Simulation summary

formula; space group; theory; rigidity modulus [GPa]; modulus of elasticity [GPa]
Pd2Zn; I4/mmm; r2SCAN meta-GGA; 56; 152
YNi4Al; Cmmm; r2SCAN meta-GGA; 73; 189
Sc4ZrO; R-3m; r2SCAN meta-GGA; 49; 122
FeCo5; Cmmm; r2SCAN+rVV10; 82; 218
ZnAu2SiO4; Pc; r2SCAN meta-GGA; 23; 63
LaOsGe3; I4mm; DFT (PBEsol); 55; 142
MgNb3Ru4; I4/mmm; r2SCAN meta-GGA; 100; 261
AgSbTe2; R-3m; r2SCAN meta-GGA; 20; 53